With r²SCAN, we obtain for a (110)-oriented Mn2FeAl3 surface (P4/mmm, #123) (6.0 Å thick film) a density of states within about 0.2 eV of the Fermi level of 0.506 states/eV per atom, a spin polarisation near the Fermi level of -35.74 % and a largest spin moment on one atom of 3.471 μB.

With GGA-PBEsol, we obtain for a (100)-oriented Zr2FeSi2 surface (P4/mbm, #127) (9.2 Å thick film) a density of states within about 0.2 eV of the Fermi level of 0.730 states/eV per atom.

Calculations on a (010)-oriented ordered InCl0.6I0.4 surface (C2/m, #12) (4.8 Å thick film) with HSE yield an ionization potential of 5.62 eV.

With GGA-PBEsol, we obtain for Sc substituting for Y (12-fold site) in Y4CuIn (P21/m) (1 in 16) a substitution energy of 0.14 eV.

With r²SCAN, we obtain for a neutral Ag-on-Mo antisite defect in MoPt2Ag (P4/mmm, #123) (simulation box of 32 atoms) a density of states within about 0.4 eV of the Fermi level of 0.613 states/eV per atom.

With MS-PBEl, we obtain for a neutral Al vacancy (site 1 of 6) in Al6P3As2Sb (Cm) (36-atom cell) a net spin moment of the cell of 1 μB and a largest spin moment on one atom of 0.090 μB.

With MACE-MPA-0 (machine-learned potential), we obtain for a neutral Y vacancy defect in YFeB (P4/nmm, #129) (24-atom supercell, referenced to the pure elements) a formation energy of 2.73 eV.

With PBEsol+U, we obtain for Mo3WOs2Te8 (P1) (remark: doubtful: it includes the strain energy of another functional's geometry) an energy of mixing from Mo2OsTe4 and W2OsTe4 in the P-1 structure of -4.719 meV/atom.

Calculations on Bi at the Ge position (9-fold site) in ScNi6Ge4 (P-6m2, #187) (1/12 substitution) with HSE (remark: doubtful: the average over energy may be far from the value at the Fermi level itself, and can even change the other way) yield a density of states within about 0.4 eV of the Fermi level of 0.392 states/eV per atom.

With GGA-PBEsol, we obtain for La2CoNiO6 (R-3, #148) (remark: doubtful) a volume of 11.0 Å³/atom.

Calculations on a (010)-oriented ordered In0.25Al0.75As0.25Sb0.75 surface (Cm, #8) (6.5 Å thick film) with optPBE-vdW yield an electron affinity of 4.88 eV.

Calculations on a (110)-oriented RhPtNiGa surface (F-43m, #216) (6.3 Å thick film) with HSE (remark: doubtful) yield a work function of 4.64 eV.

With r²SCAN, we obtain for Ag8Al7Sn (R-3m, #166) (middle one of the dopant pairs) a density of states within about 0.4 eV of the Fermi level of 0.275 states/eV per atom.

Calculations on titanium dibromide (C2/m, #12) with HSE06+D3(BJ) (remark: doubtful: the cells may be in different spin or electronic states, so their differences needn't come from the stated change) yield a calculated widest gap near the Fermi level of 0.678 eV.

Calculations on CaMg3Mo4O16 (C2) with r²SCAN yield an energy of mixing from MgMoO4 and CaMoO4 in the P2/c structure of 28.45 meV/atom.

With HISS, we obtain for the (100) surface of IrZn8 (I4/mmm) (16.3 Å film) a work function of 3.99 eV.

With GGA-PBEsol, we obtain for Y3ScAl4 (P4/mmm, #123) a volume of 21.7 Å³/atom.

With r²SCAN, we obtain for Pb at the Al position in CoPt2Al (P4/mmm, #123) (1/8 substitution) a spin polarisation near the Fermi level of -48.76 % and a largest spin moment on one atom of 1.949 μB.

Calculations on a (11-20)-oriented CsCaSbBr6 surface (P312, #149) (11.0 Å thick film) with HSE yield an ionization potential of 7.13 eV.

Calculations on Re at the Cr position in C11b Cr2Al (I4/mmm, #139) (1/18 substitution) with LAK (remark: doubtful: it includes the strain energy of another functional's geometry) yield a substitution energy of -0.99 eV.

Calculations on Li2HPS4 (P1, #1) with GGA-PBEsol yield a hole mass (harmonic mean over directions) of 1.507 m_e and a highest zone-centre vibration of the computed cell of 2304 cm⁻¹.

With r²SCAN, we obtain for La2YP2 (P4/mbm, #127) a density of states within about 0.4 eV of the Fermi level of 0.743 states/eV per atom.

Calculations on AgBSe2 (I-42d) with PET-MAD-S 1.6+D3(BJ) (machine-learned potential) yield a volume of 18.8 Å³/atom.

Calculations on a (101)-oriented Mg5Ag4Cu surface (P4/mmm, #123) (12.6 Å thick film) with HSE12s (remark: doubtful: it includes the strain energy of another functional's geometry) yield a surface energy of 1.03 J/m2.